DFT results

| Formula | Symmetry | Method | Reflectance (450 nm) [%] | Reflectance (550 nm) [%] | Reflectance (633 nm) [%] | Reflectance (650 nm) [%] |
|---|---|---|---|---|---|---|
| SrCaAu | I4mm | r²SCAN | 45 | 77 | 76 | 75 |
| TbPuPBr2 | P3m1 | r2SCAN+rVV10 | 22 | 17 | 16 | 18 |
| HfTaCAs | P-6m2 | r²SCAN | 41 | 50 | 56 | 57 |
| LaAgSb | P63/mmc | r2SCAN+rVV10 | 43 | 47 | 49 | 49 |